Computed values

InFeIr₂ in P4/mmm, tetragonal, P4/mmm order with 67% unlike pairs | DFT (PBEsol) | total magnetic moment per atom 1.04 μ_B/atom
FeGa in Pm-3m, on the lattice of AgGa | DFT (r2SCAN) | total magnetic moment per atom 1.51 μ_B/atom
neptunium trichloride in P6₃/m, hexagonal, +0.5% uniaxial strain along [0001] | AM05+U | total magnetic moment per atom 1.00 μ_B/atom
Fe5Ir in P4/mmm | SCAN | total magnetic moment per atom 2.32 μ_B/atom